Calculated properties

crystal  symmetry  case  functional  remark  result
quartz (SiO$_{2}$)  P3$_{2}$21  Na$_{\mathrm{i}}$-C$_{\mathrm{O}}$ associate, minimum-energy configuration at every charge state  HSE06 hybrid DFT  not checked against measurements  relaxation volume (charge 0) 23.6 Å³
diamond cubic Si  -  N$_{\mathrm{Si}}$-Au$_{\mathrm{Si}}$ associate, minimum-energy configuration at every charge state  r2SCAN meta-GGA  -  relaxation volume (charge +1, Fermi level at the valence band top) -17.9 Å³; relaxation volume (charge +1, Fermi level at the conduction band bottom) -20.8 Å³; slope of the formation energy with tensile biaxial strain in the (001) plane (charge +1, Fermi level at the valence band top, minimum over orientations) 89 meV/%; slope of the formation energy with tensile biaxial strain in the (001) plane (charge +1, Fermi level at the valence band top, maximum over orientations) 161 meV/%; slope of the formation energy with tensile strain under uniaxial stress along [110] (charge +1, Fermi level at the valence band top, minimum over orientations) -4 meV/%; slope of the formation energy with tensile strain under uniaxial stress along [110] (charge +1, Fermi level at the valence band top, maximum over orientations) 156 meV/%